First-principles data

r²SCAN gives an O atom (bonded to 2 In and 1 Ga; 2.44 Å from the defect) at an O vacancy (charge +2; the missing O was bonded to 1 In, 1 Ga and 2 Zn; nearest metals Ga at 1.9 Å, In at 2.1 Å, Zn at 2.5 Å, Zn at 2.5 Å and In at 3.7 Å) in amorphous InGaZnO4 generated with a cooling rate of 3 K/ps (remark: such values missed their lab check; a learned potential made the glass) a ¹⁷O quadrupolar coupling constant C_Q of 5.40 MHz and an EFG tensor asymmetry of 0.46.

r2SCAN-D4/SMD//B3LYP-D4 gives the HF + Si(OH)(SiH3)3 reaction yielding SiF(OH)(SiH3)2 + SiH4 in water (solutes in molecular (undissociated) form, 1 M in pure water, implicit solvation only) (remark: checked against only a few measurements; the continuum hydrates HF too weakly) a Gibbs free energy change for the reaction at 25 °C of -126.1 kJ mol⁻¹.

r2SCAN+rVV10 predicts that a near-interface C dangling bond with three Si neighbours in SiO2 on the polar 4H-SiC surfaces (0.8 Å into the 4H-SiC from interface 2, the C face, (000-1), of 4H-SiC against SiO2, total charge 0, reaction: C-H + H′2 → C-H′ + HH′) (remark: one path at one site in one model; the same calculation in HSE06 missed its lab check) has an energy of the initial state with respect to a lone neutral passivated site and a free H2 molecule of -0.05 eV, an E(TS) w.r.t. isolated passivated site (q = 0) + gas-phase H2 of 3.51 eV and an EFS relative to isolated neutral passivated site + H2(g) of -0.05 eV.

HSE06 on r2SCAN geometries gives an O atom (bonded to 4 In; 3.06 Å from the defect) at an O vacancy (charge 0; the missing O was bonded to 3 In; nearest metals In at 1.7 Å, In at 1.9 Å, In at 2.3 Å, In at 3.1 Å and Ga at 3.3 Å) in amorphous In-Ga-Zn-O (In:Ga:Zn = 2:1:1) (remark: such values missed their lab check; a learned potential made the glass) a ¹⁷O quadrupolar coupling constant C_Q of 3.07 MHz.

r2SCAN with HSE06 band edges gives vanadium at the Zr position in t-ZrO2 (remark: less sure for a partly filled d or f shell; a charge may not be stable; the host's gap may be too narrow; this method missed its lab check) a charge-state transition level (+1/0) referenced to the VBM of 3.00 eV, a charge-state transition level (+1/0) under the CBM of 2.71 eV, a charge-state transition level (0/-1) referenced to the VBM of 3.12 eV and a charge-state transition level (0/-1) under the CBM of 2.58 eV.

r2SCAN+rVV10 gives a wurtzite Al0.67Sc0.33N(0001) thin-film capacitor with its top and bottom Pt(111) electrodes shorted together (8 cation planes thick, ordered alloy with zigzag chains of the rarer cation, fcc Pt strained to fit the film, single domain, with 1 N added for each outermost cation at its top interface) (remark: not checked against measurements; an interface reacted) a difference in average electron barrier height of the two interfaces (polarization up minus down) of -0.43 eV, an energy of the up-polarized state relative to the down-polarized state of -1.37 J m-2 and a bias VTE on the top electrode for degenerate ±P states (linear approximation) of 0.65 V.

r2SCAN+rVV10 predicts that the reaction Si(nPr)(OMe)3 → SiC5H13O2* + CH2O* + H* (in which further bonds part too; Si(nPr)(OMe)3 = trimethoxy(propyl)silane) on bare Mo(110) surface (1.12 nm² surface unit cell) (remark: this method missed its lab check on barriers; the adsorbed molecule has a nearly broken bond) has an activation energy Ea referenced to the adsorbed state of 0.44 eV.

RPBE//rev-vdW-DF2 gives the reaction Ir(C2H5)(CO)3* → Ir(CO)3* + C2H5* on Ir(111) (remark: this method puts whole depositions too far uphill; a ligand is bound by another atom than usual) an energy of reaction with all species adsorbed separately of -0.38 eV.

B3LYP-D4/C-PCM predicts that the third transition state in the aqueous cleavage of the Ge-O bond of GeF3-OSiH3 (a cluster model of SiGe's oxide) by HF with H3O⁺ (3 further explicit waters, etchant at 1 mol/L, its parts already together, associative path; at this point: H transfer) has a length of the Ge–O bond to the leaving group of 1.901 Å and an imaginary frequency magnitude of 410 cm⁻¹.

RPBE//rev-vdW-DF2 gives the elementary step Ta(NH2)I* → Ta(NH)I* + H* on the N-terminated (10-11) surface of ε-phase TaN (remark: this method puts whole depositions too far uphill) an energy of reaction with all species adsorbed separately of -1.00 eV.

r2SCAN+rVV10 gives samarium-doped Hf0.5Zr0.5O2 in the polar Pca2_1 phase, Sm on 6.25% of cation sites with compensating V_O on 1.56% of O sites (stress-free, Hf15Zr15Sm2O63 SQS supercell, one configuration) (remark: not checked against measurements) an a lattice parameter of 5.273 Å, a b-axis lattice parameter of 5.060 Å and a unit-cell parameter c of 5.097 Å.

HSE06 on r2SCAN geometries predicts that a Zn atom (neighbours O at 1.90, 1.94, 1.95 and 2.07 Å; nearest metal In at 2.97 Å; 4.34 Å from the defect) at interstitial H (charge 0; as H on metal; nearest metals Zn at 1.7 Å, In at 2.1 Å, Zn at 3.0 Å, Zn at 3.3 Å and In at 3.4 Å) in a-In-Zn-O (cation ratio In:Zn = 2:1) (remark: a learned potential made the glass; the structure isn't a minimum in HSE06; this form is never the stable one in HSE06) has an atomic s spin population ρs in the PAW sphere of 0.001 electrons, an atomic p spin population (PAW sphere) of 0.007 electrons and a d spin density integrated over the atom's PAW sphere of 0.009 electrons.

PBEsol on r2SCAN geometries gives interstitial F (2.0 Å into the monoclinic HfO2(010) from the electrode's outer plane; nearest its centre are F at 0.0 Å, Hf at 2.1 Å and Ti at 2.2 Å) in a stack of TiN(001)/HfO2(010)/TiN(001) heterostructure with HfO2 in the monoclinic phase (remark: atoms' shifts narrowly missed their lab check; one small model of the interface; the stack has a lower, rebuilt form; includes a wider rearrangement of the stack; atoms move off their sites) a defect-induced Hf 4f core-level binding-energy shift without final-state effects, for an individual atom 2.1 Å from the defect centre of 0.82 eV, a defect-induced Ti 2p core-level binding-energy shift without final-state effects, for an individual atom 2.2 Å from the defect centre of -0.09 eV, a defect-induced Hf 4f core-level binding-energy shift without final-state effects, for an individual atom 2.3 Å from the defect centre of 0.16 eV, a defect-induced O 1s core-level binding-energy shift without final-state effects, for an individual atom 2.5 Å from the defect centre of 0.23 eV, a defect-induced O 1s core-level binding-energy shift without final-state effects, for an individual atom 2.6 Å from the defect centre of -0.30 eV and a defect-induced N 1s core-level binding-energy shift without final-state effects, for an individual atom 2.8 Å from the defect centre of 0.05 eV.

scalar-relativistic Hartree-Fock gives the isolated neutral Ga–As diatomic system (most stable electronic state found, E = 0 for the dissociated atoms) (remark: not checked against measurements) an energy relative to the separated atoms at R = 1.2 Å of 42.89 eV, an energy relative to the separated atoms at R = 1.3 Å of 28.16 eV, an energy relative to the separated atoms at R = 1.4 Å of 18.60 eV, an energy relative to the separated atoms at R = 1.5 Å of 12.25 eV, an energy relative to the separated atoms at R = 1.6 Å of 8.033 eV and an energy relative to the separated atoms at R = 1.8 Å of 2.987 eV.

r²SCAN predicts that the intrinsic I1 fault on the (0001) plane in Ti [P63/mmc] (in-plane biaxial strain of +2% (positive = tensile)) (remark: not checked against measurements) has a planar fault energy of 199 mJ/m².

PBEsol predicts that an isolated Rh adatom at an Si-alloyed A-type step edge on Rh(111) (Si in alternate edge sites) (remark: the adatom is metastable, as it's lower once it enters or rearranges the surface; the added element's arrangement is assumed) has a dNN(Si) at the step foot of 2.35 Å, a Bader net atomic charge at the bottom of the step of -0.24 e and an absolute Hirshfeld spin magnetic moment at the base of the step of 0.00 μ_B.

LAK on r2SCAN geometries gives a Zn atom (bonded to 4 O and 1 H; to 4 O without the defect; 1.74 Å from the defect) at interstitial H (charge -1; as H on metal; nearest metals Zn at 1.7 Å, Zn at 1.7 Å, In at 2.8 Å, Ga at 3.0 Å and Zn at 3.4 Å) in amorphous In-Ga-Zn-O (In:Ga:Zn = 1:1:4) (remark: such values missed their lab check; a learned potential made the glass; usually not the lowest form at this charge; the sign means little, as η is near 1) a ⁶⁷Zn quadrupole coupling C_Q (eQV_zz/h) of 23.6 MHz.

binary-encounter-Bethe (BEB) theory on Hartree-Fock orbitals with an ωB97M-V threshold gives gaseous WOS2 (name: oxodisulfidotungsten) (remark: not checked against measurements; Hartree-Fock's electronic state may differ from DFT's) a total electron-impact ionization cross section at 70 eV of 12.7 Å², a total electron-impact ionization cross section at 100 eV of 12.2 Å², a total electron-impact ionization cross section at 200 eV of 9.48 Å², a total electron-impact ionization cross section at 500 eV of 5.51 Å² and a total electron-impact ionization cross section at 1000 eV of 3.33 Å².

r²SCAN predicts that Ca/Sn co-substituted wurtzite GaN with cation-site fractions of 12.5% Ca and 12.5% Sn (stress-free, Ga36Ca6Sn6N48 SQS supercell, one configuration) (remark: not checked against measurements) has a k_t² of 3.3 %.

CCSD(T)//ωB97X-D3(BJ) gives the gas-phase dissociative ionization e⁻ + BH2Et → BH2 + C2H5⁺ + 2 e⁻ (remark: not checked against measurements) a 0 K thermochemical threshold energy of 12.42 eV.

r2SCAN ΔSCF on r2SCAN+rVV10 geometries gives an O atom (in a molecule with no bond to the surface; bonded to C; accepting 2 H bonds from O) of intact adsorbed acetic acid on (101) surface of α-cristobalite SiO2 with a single-silanol density of 4.9 nm⁻² (coverage 0.61 × 10¹⁴ cm⁻²) (remark: not checked against measurements) an O 1s XPS chemical shift referenced to the O atom bonded to C in the free AcOH molecule of 0.11 eV, an O 1s binding-energy shift excluding final-state relaxation, relative to O bound to C in gaseous AcOH of 1.11 eV and a final-state term of ΔBE(O 1s) vs. gas-phase AcOH (reference O bonded to C) of -1.00 eV.

r2SCAN molecular dynamics predicts that one impact of a neutral 14 eV Ar atom on graphite(0001) slab (approach at 60° from perpendicular, extrapolated incoming path passing two first-layer C atoms at 1.74 and 1.03 Å, target temperature 0 K) (remark: one trajectory, not a mean) has an Ar projectile depth at deepest penetration (from the topmost host atom, positive downward) of -1.91 Å, a minimum over time of the distance from the projectile to the nearest C atom of 2.19 Å and a maximum recoil energy Er,max of C slab atoms of 0.74 eV.

r²SCAN predicts that a Ga atom (bonded to 4 O; 3.09 Å from the defect) at interstitial H (charge -1; as a hydroxyl; nearest metals Zn at 2.3 Å, Zn at 2.6 Å, Zn at 2.6 Å, In at 2.7 Å and Ga at 3.0 Å) in amorphous In-Ga-Zn-O (In:Ga:Zn = 5:1:3) (remark: not checked against measurements; a learned potential made the glass; it may ionize in a larger cell; metals trap two of the electrons, and in HSE06 such forms are almost never as stable as charge +1; without the cell's charged background, about 0.2 eV higher per unit of positive charge; with the core hole its sign may differ) has an initial-state Ga 1s core-level binding energy shift relative to the Ga average in the defect-free film of 0.39 eV and a change in the atom's initial-state Ga 1s binding energy on introducing the defect of 0.08 eV.

HSE06 on r2SCAN+rVV10 geometries gives polar o-ZrO2 co-doped on the cation sublattice with La (3.12%) and Ta (3.12%) (stress-free cell, one SQS of composition Zr30LaTaO64, uniform +P to -P reversal, polar ↔ spacer layers) (remark: not checked against measurements; the saddle didn't fully converge; the band's highest image may be no saddle; may be too low, as this method's own top may lie elsewhere; another path to the same state is lower) an energy barrier for polarization reversal of 32.3 meV per formula unit.